PET-MAD-S 1.6 (machine-learned potential) gives Rb2SnZn2Te4 (space group C2/m) (remark: without LO-TO splitting) a highest Γ-point phonon frequency of 193 cm^-1. DFT (LDA) predicts that monoclinic In<sub>6</sub>BiSb<sub>2</sub>Se<sub>3</sub> (space group C2/m, monoclinic) has a N(E) within ~0.4 eV of E<sub>F</sub> of 0.331 states/eV per atom. DFT-PBEsol predicts that V4CoOs3 (space group Im-3m) has a ΔH<sub>f</sub> of -0.21 eV per atom. HISS gives Zr substituting for La in LaRuAsO (space group P4/nmm) (12.5% Zr) a N(E) within ~0.4 eV of E<sub>F</sub> of 0.144 states/eV per atom. DFT (r2SCAN) predicts that the neutral point defect V<sub>Pb</sub> (next to 2 S, 3 Se and 1 Te) in monoclinic Pb<sub>5</sub>SSe<sub>3</sub>Te (space group Cm, monoclinic) (30-atom cell) has a mean outward NN displacement Δr around the defect of 0.111 Å and a maximum host-atom displacement Δr<sub>max</sub> of 0.355 Å. DFT (r2SCAN) gives Co substituting for Ru in Mg3Ru2Ga3 (space group P-62m) (1 in 6) an a-axis lattice constant of 7.070 Å, a unit-cell edge length c of 2.976 Å, a ⟨d⟩ from the doped site to its 11 NNs of 2.669 Å and a change in cell volume per atom of -1.350 %. DFT-PBEsol gives tetragonal SrCa<sub>2</sub>NSb (space group P4/mmm, tetragonal) a cell volume per atom of 23.8 Å³ per atom. BEEF-vdW gives a hexagonal intermetallic CoNi(11-20) slab (space group P-6m2, hexagonal) (4.9 Å film) a surface energy σ of 2.42 J/m².